hexagonal 2H-MoTe2 (P63/mmc) with Mo sites 3.12% occupied by Re (4.1×10²⁰ dopants/cm³), bulk layered host, neutral dopants in periodic supercell geometry, lattice held at undoped r2SCAN+rVV10 values, site sym. mm2, w/o SOC by TASK on r²SCAN+rVV10 geometries (remark: not checked against measurements; another form is close in energy, and other methods may prefer it) → shift of the valence band edge on doping (aligned at the host's cores) -0.012 eV, spectral weight kept by the valence band edge 93 %, share of the valence band edge on Re 2.8 %, spin splitting of the valence band edge (minority minus majority) 0.037 eV, shift of the conduction band edge on doping (aligned at the host's cores) -0.026 eV, spectral weight kept by the conduction band edge 78 %
dissociation of adsorbed SiH3Cl into adsorbed SiH2Cl and adsorbed H on the Si-terminated (011) surface of IrSi (b < a < c setting) precovered with 19.1 Ir per nm², slab cell with a surface area of 1.57 nm² by RPBE//rev-vdW-DF2 (remark: it may split as it lands; the saddle is mainly another motion than the bond's breaking) → activation barrier from the adsorbed reactant 0.20 eV
rearranged form of bare β-Si3N4(0001), after adsorbing 5.3 Cl per nm², reaction 1/2 Cl2(g) → Cl(surface), 1.50 nm² cell by HSE06//r²SCAN+rVV10 (remark: not checked against measurements; a rebuilt layer, which a real surface needn't reach; its edge-sharing tetrahedra may be unusually reactive) → mean reaction energy (from zero up to this coverage) -2.14 eV, mean reaction energy (from 4.0 per nm² up to this coverage) -1.82 eV
HfZrO4 (P21), Ce on Hf's site, an ordered alloy, with the pure elements as reservoirs by r²SCAN with HSE06 band edges (remark: not checked against measurements) → formation energy with Fermi level in mid gap 0.89 eV, most stable charge with Fermi level in mid gap 0.00 e
aqueous species Cu(C6H5N3)2(H2O)⁺, T-shaped, singlet, ligand bound by 2 ring N, protonated at ring N ×2; ligand, in any protonation state: benzotriazole by B3LYP-D4/C-PCM with no outer waters → highest harmonic wavenumber 3827 cm-1
Si(100) 2×1 with both atoms of every dimer bearing one Br, and F in place of 0.8 Br per nm², 1.18 nm² slab cell by HSE06//r²SCAN+rVV10 (remark: r2SCAN+rVV10 missed its lab check on level shifts) → highest occupied level of the slab's upper half (relative to vacuum) -6.32 eV, lowest unoccupied level of the slab's upper half (relative to vacuum) -4.62 eV
Al monomer at an A step (square microfacet) on Co(0001) by transition-state theory on r²SCAN+rVV10 with RPBE's prefactor (remark: this method missed its lab check on barriers; the prefactor is assumed, and may be tenfold off) → rate per path of descending the step by exchange (25 °C) 750000 s⁻¹, rate per path of descending the step by exchange (100 °C) 1.5e+07 s⁻¹, rate per path of descending the step by exchange (250 °C) 4.4e+08 s⁻¹, rate per path of descending the step by exchange (400 °C) 2.9e+09 s⁻¹
baddeleyite-type HfO2, Sc_Hf-V_O complex, O site, CN = 3 (Hf), d_avg = 2.08 Å, M = 0 μB (q = +1), 1 μB (q = 0), metastable at q = 0 by HSE06 + one-dimensional multiphonon theory (remark: from an extrapolated curve; near or past the s-wave limit, so it only shows fast capture; such values missed their lab check badly, and real capture can be far faster) → direct multiphonon capture cross-section at 300 K (electron capture at charge +1) 2.2e-14 cm², direct multiphonon capture cross-section at 150 K (electron capture at charge +1) 3.5e-14 cm², direct multiphonon capture cross-section at 450 K (electron capture at charge +1) 1.6e-14 cm², direct multiphonon capture coefficient at 300 K (electron capture at charge +1) 2e-07 cm³/s, activation energy of the capture cross-section near 300 K (electron capture at charge +1) -0.02 eV
amorphous indium-gallium oxide (1:5 In:Ga), O atom (bonded to 1 In and 2 Ga; 2.63 Å from the defect) at interstitial H (charge +1; as a hydroxyl; nearest metals Ga at 2.3 Å, Ga at 2.5 Å, Ga at 2.5 Å, Ga at 2.7 Å and Ga at 3.2 Å) by r²SCAN (remark: such values missed their lab check; a learned potential made the glass) → quadrupole coupling C_Q of ¹⁷O 5.60 MHz, field-gradient asymmetry η 0.25
amorphous 4:1:1 indium-gallium-zinc oxide, O atom (bonded to 2 In and 1 Ga; 3.14 Å from the defect) at interstitial H (charge -1; as H on metal; nearest metals In at 1.8 Å, In at 2.1 Å, Zn at 3.0 Å, In at 3.1 Å and In at 3.4 Å) by r²SCAN (remark: not checked against measurements; a learned potential made the glass; usually not the lowest form at this charge; without the cell's charged background, about 0.2 eV higher per unit of positive charge; with the core hole its sign may differ) → initial-state O 1s binding-energy shift (relative to its element's mean in the defect-free film) -0.54 eV, initial-state O 1s binding-energy shift (relative to the same atom without the defect) -0.16 eV
formation of SiH2N(CH3)2 and HBr from SiH3N(CH3)2 and a free Br atom via gas-phase abstraction by ωB97X-D3(BJ) → reaction entropy at 298 K and 1 bar 23.9 J/(mol K), zero-point contribution to the reaction enthalpy -8.9 kJ/mol
the first intermediate in the aqueous cleavage of the Si-N bond of Si(NHSiH3)2(NH2)-NHSiH3 (a cluster model of silicon nitride) by HF with H3PO4, 3 further explicit waters, etchant at 1 mol/L, its parts already together, associative path; at this point: adduct by B3LYP-D4/C-PCM → Si-N distance (bond to the leaving group) 1.774 Å, Si-F distance (new bond) 1.741 Å, angle between the new bond and the bond to the leaving group 90 degrees